First-principles data

Calculations on KTaO2 (P63/mmc) with r2SCAN yield a Wulff-averaged surface energy of 0.70 J/m^2, a dominant facet family's share of the equilibrium crystal shape (ECS) area of 54 %, a Wulff shape flatness of 2.41, a crystal elongation from the Wulff construction of 1, an equilibrium morphology sphericity of 0.79 and a formation energy of a 5 nm nanoparticle of -2.212 eV/atom. With r2SCAN, we obtain for CoMn4CSb4 (I4/m) a Wulff-averaged surface energy of 0.43 J/m^2, a dominant facet family's share of the equilibrium crystal shape (ECS) area of 80 %, a Wulff shape flatness of 1, a crystal elongation from the Wulff construction of 2.38 and a formation energy of a 5 nm nanoparticle of 0.016 eV/atom. Calculations on Ti2PbRb2O6 (I4/mmm) with r2SCAN (remark: with most of the surface rearranged) yield a Wulff-averaged surface energy of 0.21 J/m^2, a dominant facet family's share of the equilibrium crystal shape (ECS) area of 50 %, a Wulff shape flatness of 1.85, a crystal elongation from the Wulff construction of 1, an equilibrium morphology sphericity of 0.82 and a formation energy of a 5 nm nanoparticle of -2.495 eV/atom. Calculations on Sc13N15 (P4/mmm) with r2SCAN yield a Wulff-averaged surface energy of 0.42 J/m^2, a dominant facet family's share of the equilibrium crystal shape (ECS) area of 78 %, a Wulff shape flatness of 6.95, a crystal elongation from the Wulff construction of 1, an equilibrium morphology sphericity of 0.52 and a formation energy of a 5 nm nanoparticle of -1.906 eV/atom. Calculations on Ta4H3 (I-43d) (face: (1 0 0)) with r2SCAN+rVV10 (remark: with most of the surface rearranged) yield a Wulff-averaged surface energy of 2.44 J/m^2, a Wulff shape flatness of 1, a crystal elongation from the Wulff construction of 1, an equilibrium morphology sphericity of 0.96, a formation energy of a 5 nm nanoparticle of 0.000 eV/atom and a relative area of the {100} form in the equilibrium morphology of 0.0 %. Calculations on Nb2NiSr3O9 (P-3c1) (face: (1 0 4)) with r2SCAN yield a Wulff-averaged surface energy of 1.20 J/m^2, a dominant facet family's share of the equilibrium crystal shape (ECS) area of 39 %, a Wulff shape flatness of 1.18, a crystal elongation from the Wulff construction of 1, an equilibrium morphology sphericity of 0.96 and a formation energy of a 5 nm nanoparticle of -2.848 eV/atom. Calculations on WCuRbCs2TeS4 (P21/m) with r2SCAN+rVV10 yield a Wulff-averaged surface energy of 0.22 J/m^2, a dominant facet family's share of the equilibrium crystal shape (ECS) area of 23 %, a Wulff shape flatness of 1.12, a crystal elongation from the Wulff construction of 1.23, an equilibrium morphology sphericity of 0.89 and a formation energy of a 5 nm nanoparticle of -0.946 eV/atom. With r2SCAN, we obtain for La4IrCu2Si3HI (R3m) a Wulff-averaged surface energy of 0.56 J/m^2, a dominant facet family's share of the equilibrium crystal shape (ECS) area of 62 %, a Wulff shape flatness of 3.51, a crystal elongation from the Wulff construction of 1, an equilibrium morphology sphericity of 0.72 and a formation energy of a 5 nm nanoparticle of -0.743 eV/atom. Calculations on ordered Ba0.5Sr0.5Sc3TaOs3Sb (P4mm) with r2SCAN yield a Wulff-averaged surface energy of 0.64 J/m^2, a dominant facet family's share of the equilibrium crystal shape (ECS) area of 76 %, a Wulff shape flatness of 5.83, a crystal elongation from the Wulff construction of 1, an equilibrium morphology sphericity of 0.57 and a formation energy of a 5 nm nanoparticle of -0.535 eV/atom. Calculations on Pt4SmBa (F-43m) (face: (1 0 0)) with r2SCAN yield a Wulff-averaged surface energy of 0.99 J/m^2, a dominant facet family's share of the equilibrium crystal shape (ECS) area of 51 %, a Wulff shape flatness of 1, a crystal elongation from the Wulff construction of 1, an equilibrium morphology sphericity of 0.95 and a formation energy of a 5 nm nanoparticle of -0.782 eV/atom. Calculations on AlBiO3 (I4/m) with r2SCAN yield a Wulff-averaged surface energy of 0.86 J/m^2, a dominant facet family's share of the equilibrium crystal shape (ECS) area of 58 %, a Wulff shape flatness of 1, a crystal elongation from the Wulff construction of 1.37, an equilibrium morphology sphericity of 0.90 and a formation energy of a 5 nm nanoparticle of -2.199 eV/atom. With r2SCAN+U, we obtain for NiNaAsO4 (R-3) a Wulff-averaged surface energy of 0.51 J/m^2, a dominant facet family's share of the equilibrium crystal shape (ECS) area of 48 %, a Wulff shape flatness of 1.71, a crystal elongation from the Wulff construction of 1, an equilibrium morphology sphericity of 0.83 and a formation energy of a 5 nm nanoparticle of -1.573 eV/atom. Calculations on MoB6O12 (R-3) with r2SCAN yield a Wulff-averaged surface energy of 0.56 J/m^2, a Wulff shape flatness of 1, a crystal elongation from the Wulff construction of 1.01, an equilibrium morphology sphericity of 0.90 and a formation energy of a 5 nm nanoparticle of -2.324 eV/atom. Calculations on YYb2LiSeS3 (Pnma) with r2SCAN yield a Wulff-averaged surface energy of 0.55 J/m^2, a dominant facet family's share of the equilibrium crystal shape (ECS) area of 68 %, a Wulff shape flatness of 1, a crystal elongation from the Wulff construction of 1.05, an equilibrium morphology sphericity of 0.81 and a formation energy of a 5 nm nanoparticle of -2.126 eV/atom. With r2SCAN+rVV10, we obtain for Rb3TaSe4 (Pmn21) a Wulff-averaged surface energy of 0.25 J/m^2. Calculations on Sc2S3 (P-1) with r2SCAN (remark: with most of the surface rearranged) yield a Wulff-averaged surface energy of 0.27 J/m^2, a dominant facet family's share of the equilibrium crystal shape (ECS) area of 69 %, a Wulff shape flatness of 4.06, a crystal elongation from the Wulff construction of 1.27, an equilibrium morphology sphericity of 0.62 and a formation energy of a 5 nm nanoparticle of -2.090 eV/atom.